{"formula": "the gas-phase dissociative ionization e⁻ + SiMe3(nPr) → SiMe3 + nPr⁺ (rearranged) + 2 e⁻", "xc": "CCSD(T)//ωB97X-D3(BJ)", "remark": "not checked against measurements", "thermochemical onset at 0 K [eV]": 11.10}
{"formula": "WFCl₂⁻ + Cl dissociation channel of electron attachment to an isolated WFCl₃ molecule", "xc": "B2GP-PLYP-D3(BJ)//ωB97X-D3(BJ)", "remark": "not checked against measurements; a ground state's spin is unsure", "thermochemical onset at 0 K [eV]": 2.43}
{"formula": "the gas-phase dissociative ionization e⁻ + Ge(NMe2) → Ge + NMe2⁺ + 2 e⁻", "xc": "B2GP-PLYP-D3(BJ)//ωB97X-D3(BJ)", "remark": "not checked against measurements; an atom's spin-orbit lowering may be too small; a ground state's spin is unsure; the ion is taken intact, though it has a lower isomer", "thermochemical onset at 0 K [eV]": 12.08}
{"formula": "the gas-phase ion-pair formation e⁻ + WSCl2 → WSCl⁺ + Cl⁻ + e⁻", "xc": "r²SCAN-D4//ωB97X-D3(BJ)", "remark": "not checked against measurements; a ground state's spin is unsure", "thermochemical onset at 0 K [eV]": 9.27}
{"formula": "gas-phase DEA reaction BBr₂(SH) + e⁻ → BBr(SH) + Br⁻", "xc": "ωB97M-V//ωB97X-D3(BJ)", "remark": "not checked against measurements", "thermochemical onset at 0 K [eV]": 1.00}
{"formula": "gas-phase dissociative ionization e⁻ + ZrCl3(SMe) → ZrCl2(SMe) + Cl⁺ + 2 e⁻", "xc": "CCSD(T)//ωB97X-D3(BJ)", "remark": "not checked against measurements", "thermochemical onset at 0 K [eV]": 17.90}
{"formula": "BCl₂⁻ + H dissociation channel of electron attachment to an isolated BHCl₂ molecule", "xc": "PBE0-D3(BJ)//ωB97X-D3(BJ)", "remark": "not checked against measurements", "thermochemical onset at 0 K [eV]": 3.11}
{"formula": "the gas-phase dissociative ionization e⁻ + MgHEt → MgEt + H⁺ + 2 e⁻", "xc": "ωB97M-V//ωB97X-D3(BJ)", "remark": "not checked against measurements", "thermochemical onset at 0 K [eV]": 16.46}
{"formula": "gas-phase dissociative electron attachment e⁻ + AsH(OMe) → AsH + OCH3⁻", "xc": "CCSD(T)//ωB97X-D3(BJ)", "remark": "not checked against measurements", "thermochemical onset at 0 K [eV]": 1.25}
{"formula": "the gas-phase dissociative ionization e⁻ + CHF2O → COF2⁺ + H + 2 e⁻", "case": "parent molecule: difluoromethoxy radical", "xc": "CCSD(T)//ωB97X-D3(BJ)", "remark": "not checked against measurements", "thermochemical onset at 0 K [eV]": 13.10}
{"formula": "formation of the SiBr₂I⁺/F⁻ ion pair in electron collisions with free SiFBr₂I molecules", "xc": "ωB97M-V//ωB97X-D3(BJ)", "remark": "not checked against measurements", "thermochemical onset at 0 K [eV]": 10.43}
{"formula": "gas-phase dissociative ionization e⁻ + AsCl2(OtBu) → AsCl2 + OtBu⁺ (rearranged) + 2 e⁻", "xc": "B2GP-PLYP-D3(BJ)//ωB97X-D3(BJ)", "remark": "not checked against measurements", "thermochemical onset at 0 K [eV]": 9.03}
{"formula": "the gas-phase dissociative ionization e⁻ + Rh(allyl)(CO) → Rh(allyl)⁺ + CO + 2 e⁻", "xc": "ωB97M-V//ωB97X-D3(BJ)", "remark": "not checked against measurements", "thermochemical onset at 0 K [eV]": 8.64}
{"formula": "SiHClBr⁺ + I + 2e⁻ channel in electron ionization of gaseous SiHClBrI", "xc": "PBE0-D3(BJ)//ωB97X-D3(BJ)", "remark": "not checked against measurements", "thermochemical onset at 0 K [eV]": 10.87}
{"formula": "gas-phase dissociative ionization e⁻ + ZnMe(OtBu) → Zn(OtBu) + CH3⁺ + 2 e⁻", "xc": "B2GP-PLYP-D3(BJ)//ωB97X-D3(BJ)", "remark": "not checked against measurements", "thermochemical onset at 0 K [eV]": 12.93}
{"formula": "gas-phase DEA channel WF(OH) + e⁻ → WF⁻ + OH", "xc": "B2GP-PLYP-D3(BJ)//ωB97X-D3(BJ)", "remark": "not checked against measurements; a ground state's spin is unsure", "thermochemical onset at 0 K [eV]": 4.35}
{"formula": "the gas-phase ion-pair formation e⁻ + TiF4(AsH3) → TiF3(AsH3)⁺ + F⁻ + e⁻", "xc": "B2GP-PLYP-D3(BJ)//ωB97X-D3(BJ)", "remark": "not checked against measurements", "thermochemical onset at 0 K [eV]": 9.44}
{"formula": "gas-phase DEA reaction SbH₂Cl + e⁻ → SbH₂ + Cl⁻", "xc": "PBE0-D3(BJ)//ωB97X-D3(BJ)", "remark": "not checked against measurements", "thermochemical onset at 0 K [eV]": -0.31}
{"formula": "the gas-phase ion-pair formation e⁻ + NiCp(allyl) → NiCp⁺ + allyl⁻ + e⁻", "xc": "ωB97M-V//ωB97X-D3(BJ)", "remark": "not checked against measurements", "thermochemical onset at 0 K [eV]": 9.25}
{"formula": "POF₂⁺ + F + 2e⁻ channel in electron ionization of gaseous POF₃", "xc": "B2GP-PLYP-D3(BJ)//ωB97X-D3(BJ)", "remark": "not checked against measurements", "thermochemical onset at 0 K [eV]": 16.00}
{"formula": "the gas-phase ion-pair formation e⁻ + ZnMe(nBu) → Zn(nBu)⁺ + CH3⁻ + e⁻", "xc": "PBE0-D3(BJ)//ωB97X-D3(BJ)", "remark": "not checked against measurements", "thermochemical onset at 0 K [eV]": 9.82}
{"formula": "BOCl⁺ + Cl + 2e⁻ channel in electron ionization of gaseous BOCl₂", "xc": "B2GP-PLYP-D3(BJ)//ωB97X-D3(BJ)", "remark": "not checked against measurements", "thermochemical onset at 0 K [eV]": 13.39}
{"formula": "formation of the CHBr⁺/Br⁻ ion pair in electron collisions with free CHBr₂ molecules", "xc": "r²SCAN-D4//ωB97X-D3(BJ)", "remark": "not checked against measurements", "thermochemical onset at 0 K [eV]": 8.76}
{"formula": "gas-phase DEA reaction C₂H₃F + e⁻ → C₂H₃ + F⁻", "case": "parent molecule: fluoroethylene", "xc": "PBE0-D3(BJ)//ωB97X-D3(BJ)", "remark": "not checked against measurements", "thermochemical onset at 0 K [eV]": 2.02}